{"compound": "V_O + 2 H near the a-Al₂O₃/a-InGaZn₄O₇ interface", "system": "0.1 Å into the amorphous Al2O3 from interface 1", "method": "HSE06", "remark": "one site in one model; shallow levels aren't counted; the passivant doesn't stay bonded at the defect", "stable charge with the Fermi level at the VBM of amorphous InGaZn4O7 [e]": 4, "stable charge with the Fermi level at the CBM of amorphous InGaZn4O7 [e]": 2}
{"compound": "amorphous SiO₂ with 4.1 OH per 100 Å² of surface", "system": "reaction O-[C8H11O2Si]* + Ru(EtCp)2 → O-Ru(EtCp)* + [C8H11O2Si]EtCp (Ru(EtCp)2 = bis(ethylcyclopentadienyl)ruthenium) at a full inhibitor layer of trimethoxy(phenyl)silane (bound by SiPh(OMe)3 + H* → SiC8H11O2* + CH4O; 2.1 per nm²), 1.45 nm² cell", "method": "HSE06-D3(BJ)//r²SCAN+rVV10", "remark": "not checked against measurements; one patch of a glass that a learned potential made; the separated products may be too high; the slab has a lower form", "reaction energy (from the separated reactants to the separated products) [eV]": 3.67}
{"compound": "3C-carborundum", "space_group": "F-43m", "system": "manganese incorporated on the carbon sublattice, 1 × 10²⁰ defects per cm³ in the +1 charge state, 2 unpaired spins each, manganese displaced to an interstitial-like position next to its vacated site, excluding scattering by free carriers", "method": "r²SCAN + T-matrix and Boltzmann transport", "remark": "this method missed its lab check on dopants that give free carriers; the defect's scattering is probably a little low; leaves out scattering by the defect's spin or reorientation", "mean phonon-defect scattering rate from the force-constant change alone (2 THz) [ns⁻¹]": 0.26, "mean phonon-defect scattering rate from the force-constant change alone (3 THz) [ns⁻¹]": 1.5, "mean phonon-defect scattering rate from the force-constant change alone (4 THz) [ns⁻¹]": 6.0, "mean phonon-defect scattering rate from the force-constant change alone (6 THz) [ns⁻¹]": 69, "mean phonon-defect scattering rate from the force-constant change alone (8 THz) [ns⁻¹]": 220, "mean phonon-defect scattering rate from the force-constant change alone (12 THz) [ns⁻¹]": 140}
{"compound": "dissociation of WOI into WO and I in the gas phase", "method": "r²SCAN-D4//ωB97X-D3(BJ)", "remark": "not checked against measurements; a ground state's spin is unsure", "bond dissociation energy at 0 K [eV]": 3.57}
{"compound": "amorphous In-Ga-Zn oxide (In:Ga:Zn = 5:1:6)", "system": "O atom (bonded to 1 In and 3 Zn; 3.13 Å from the defect) at an O vacancy (charge 0; the missing O was bonded to 1 In, 1 Ga and 1 Zn; nearest metals Zn at 1.5 Å, Ga at 1.7 Å, In at 2.7 Å, Zn at 3.2 Å and Zn at 3.4 Å)", "method": "r2SCAN", "remark": "such values missed their lab check; a learned potential made the glass; it may ionize in a larger cell", "quadrupole coupling C_Q of ¹⁷O [MHz]": 2.12, "field-gradient asymmetry η": 0.77}
{"compound": "alpha-Al2O3", "space_group": "R-3c", "system": "C on O's site next to interstitial H, charge -1, C1 symmetry, local vibrational mode: the 3rd highest of 4, an asymmetric Al-C-Al stretch", "method": "r2SCAN", "remark": "its lab check passed, but had no case like this", "isotope shift of the harmonic wavenumber (D in place of the defect's H) [cm-1]": -15.4, "harmonic H/D wavenumber ratio (D in place of the defect's H)": 1.015, "isotope shift of the harmonic wavenumber (¹³C in place of ¹²C at the defect's C) [cm-1]": -28.0}
{"compound": "outward hopping of atomic H at the Pt(111) facet", "system": "2.1 H atoms/nm², from its most stable site up to 2.15 Å deep to that on the surface, no tunneling", "method": "RPBE + harmonic transition-state theory on rescaled rev-vdW-DF2 geometries and vibrations", "log10 of the rate constant in s⁻¹ (200 °C)": 12.8, "log10 of the rate constant in s⁻¹ (300 °C)": 12.9, "log10 of the rate constant in s⁻¹ (400 °C)": 13.0}
{"compound": "amorphous InGaZnO4 (cooled at 270 K/ps)", "system": "O atom (bonded to 3 In and 1 Ga at 1.89 to 2.32 Å), defect-free, quenched sample 6", "method": "r²SCAN with semicore states", "remark": "such values missed their lab check; a learned potential made the glass", "quadrupole coupling C_Q of ¹⁷O [MHz]": -4.19}